SrRhNiBiSb in #28, superlattice with 2/2 periodicity | r2SCAN | formation enthalpy: -0.55 eV atom⁻¹
BaAg2ZnSi in Imm2 | optB86b-vdW (remark: doubtful: it includes the strain energy of another functional's geometry) | formation enthalpy: -0.19 eV atom⁻¹
CaCo2Ga2 in #70 | HSE06 | formation enthalpy: 0.00 eV atom⁻¹
Sc3Pt2 in P-3m1 | OFR2 (remark: doubtful: it includes the strain energy of another functional's geometry) | formation enthalpy: -1.10 eV atom⁻¹
Ag2AlGaS4 in P3m1, 2 + 2 superlattice | PBEsol | formation enthalpy: -0.58 eV atom⁻¹
IrRh2Al3 in P4/mmm | PBEsol | formation enthalpy: -1.04 eV atom⁻¹
Ba2HFI2 in #115, superlattice with 1/1 periodicity | r2SCAN | formation enthalpy: -2.41 eV atom⁻¹
Y8ON in #2, superlattice with 2/2 periodicity | PBEsol | formation enthalpy: -0.84 eV atom⁻¹
BaAg2ZnGe in #44 | optB86b-vdW (remark: doubtful: it includes the strain energy of another functional's geometry) | formation enthalpy: -0.27 eV atom⁻¹
YLuAg2Te4 in #164, superlattice with 1/1 periodicity | LDA (remark: doubtful: it includes the strain energy of another functional's geometry) | formation enthalpy: -0.81 eV atom⁻¹
Mn2FeIr2CoAlGa in #25, superlattice with 1/1 periodicity | PET-OMat-S (machine-learned potential) | formation enthalpy: -0.36 eV atom⁻¹
Pu2Ir3Rh3B4 in #191, superlattice with 1/1 periodicity | PBEsol | formation enthalpy: -0.63 eV atom⁻¹
MoWCr2Ni2 in Pmma, 2 + 2 superlattice | r2SCAN | formation enthalpy: 0.17 eV atom⁻¹
lead hafnium oxide in #38 | r2SCAN | formation enthalpy: -2.86 eV atom⁻¹
MnFe2Ge in P4/mmm | PET-OMat-S (machine-learned potential) | formation enthalpy: -0.12 eV atom⁻¹
ZrTiSSe3 in #8 | r2SCAN (remark: doubtful: it includes the strain energy of another functional's geometry) | formation enthalpy: -1.47 eV atom⁻¹
Ba2Zn4Si3Ge in #38 | MACE-MPA-0 (machine-learned potential) | formation enthalpy: -0.32 eV atom⁻¹
TaSi in #62 | MACE-MPA-0 (machine-learned potential) | formation enthalpy: -0.44 eV atom⁻¹
TiPtNiCd in #119 | PBEsol | formation enthalpy: -0.43 eV atom⁻¹
Sc3PS2 in Immm | LDA (remark: doubtful: it includes the strain energy of another functional's geometry) | formation enthalpy: -2.08 eV atom⁻¹
LiHg2InS4 in #82 | MACE-MPA-0 (machine-learned potential) | formation enthalpy: -0.54 eV atom⁻¹
Al2SbAs in P-421m, 2 + 2 superlattice | HSE06 | formation enthalpy: -0.37 eV atom⁻¹
MgIrRuCoC in #47, superlattice with 1/1 periodicity | PBEsol | formation enthalpy: -0.04 eV atom⁻¹
CaCu2Sn2 in #12 | PET-MAD-S 1.6 (machine-learned potential) | formation enthalpy: -0.34 eV atom⁻¹